We ran r2SCAN+rVV10 shifted to the HSE06 gap on yttrium silver telluride (YAgTe2) (R-3m, rhombohedral) and found that its real part of the refractive index at 589 nm with the electric field perpendicular to c is 2.80 and its n (E ∥ c, λ = 589 nm) is 3.02. When C30H30O4 (P-1, triclinic) is calculated with r2SCAN+rVV10 shifted to the HSE06 gap, the index of refraction at 589 nm for light polarized 18° from the c-axis is 0.28, the 589 nm refractive index along an indicatrix axis inclined at 28° to b is 1.84 and the index of refraction at 589 nm along a principal axis tilted 59° from a is 1.99. When Bi1 I1 O2 Sr1 (Cmcm, orthorhombic) is calculated with r2SCAN shifted to the HSE06 gap, the real part of the refractive index for E ∥ a at 589 nm is 2.22, the n (E ∥ b, λ = 589 nm) is 2.13 and the n (E ∥ c, λ = 589 nm) is 2.24. When Cu2 Dy1 Gd1 O2 S2 (P4mm, tetragonal) is calculated with r2SCAN shifted to the HSE06 gap, the real part of the refractive index at 589 nm with the electric field perpendicular to c is 2.69 and the n (E ∥ c, λ = 589 nm) is 2.55. When RbCuAl(PO4)2 (P21/c) is calculated with r2SCAN shifted to the HSE06 gap, the index of refraction at 589 nm for light polarized 37° from the c-axis is 1.61, the n (E ∥ b, λ = 589 nm) is 1.63 and the index of refraction at 589 nm along a principal axis tilted 27° from a is 1.65. We ran r2SCAN+U shifted to the HSE06 gap on magnesium molybdenum oxide (MgMo2O5) (Cmcm, orthorhombic) and found that its real part of the refractive index for E ∥ a at 589 nm is 2.57, its n (E ∥ b, λ = 589 nm) is 2.79 and its n (E ∥ c, λ = 589 nm) is 2.23. When lithium lead plutonium chloride (LiPbPuCl6) (P-31c, trigonal) is calculated with r2SCAN+rVV10 shifted to the HSE06 gap, the real part of the refractive index at 589 nm with the electric field perpendicular to c is 1.82 and the n (E ∥ c, λ = 589 nm) is 1.80. We ran r2SCAN shifted to the HSE06 gap on sodium cobalt sulfide (NaCo5S8) (C2/m, monoclinic) and found that its n (E ∥ b, λ = 589 nm) is 3.79, its n (E ∥ c, λ = 589 nm) is 4.54 and its refractive index at 589 nm normal to the bc plane is 4.92. We ran r2SCAN shifted to the HSE06 gap on sodium aluminum phosphide (NaAlP) (C2/m, monoclinic) and found that its index of refraction at 589 nm for light polarized perpendicular to the ab-plane is 2.91, its n (E ∥ b, λ = 589 nm) is 3.14 and its real part of the refractive index for E ∥ a at 589 nm is 3.37. We ran r2SCAN shifted to the HSE06 gap on strontium scandium aluminum oxide (Sr2ScAlO5) (Ima2, orthorhombic) and found that its real part of the refractive index for E ∥ a at 589 nm is 1.81, its n (E ∥ b, λ = 589 nm) is 1.87 and its n (E ∥ c, λ = 589 nm) is 1.86. When thallium iron tin chloride (Tl2FeSnCl6) (P-1, triclinic) is calculated with r2SCAN+U+rVV10 shifted to the HSE06 gap, the index of refraction at 589 nm along a principal axis tilted 37° from a is 2.14, the index of refraction at 589 nm for light polarized 29° from the c-axis is 2.15 and the index of refraction at 589 nm along a principal axis tilted 56° from a is 2.18. When sodium lithium rhodium hydride (NaLi2RhH6) (P-3m1, trigonal) is calculated with r2SCAN shifted to the HSE06 gap, the real part of the refractive index at 589 nm with the electric field perpendicular to c is 1.83 and the n (E ∥ c, λ = 589 nm) is 1.76. We ran r2SCAN shifted to the HSE06 gap on Na2UZrN4 (P2/m) and found that its refractive index at 589 nm nearly normal to the ab plane is 2.32, its n (E ∥ b, λ = 589 nm) is 2.92 and its index of refraction at 589 nm along a principal axis tilted 3° from a is 3.10. When B2 Ba1 Hf1 O6 (R-3c, rhombohedral) is calculated with r2SCAN shifted to the HSE06 gap, the real part of the refractive index at 589 nm with the electric field perpendicular to c is 1.80 and the n (E ∥ c, λ = 589 nm) is 1.72. We ran r2SCAN+U shifted to the HSE06 gap on B2 Cr1 O6 Zn1 (R-3, rhombohedral) and found that its real part of the refractive index at 589 nm with the electric field perpendicular to c is 3.27 and its n (E ∥ c, λ = 589 nm) is 2.99. When Ge2As2O7 (P-1) is calculated with r2SCAN shifted to the HSE06 gap, the index of refraction at 589 nm for light polarized 31° from the c-axis is 1.75, the index of refraction at 589 nm along a principal axis tilted 30° from a is 1.77 and the 589 nm refractive index along an indicatrix axis inclined at 42° to b is 1.79.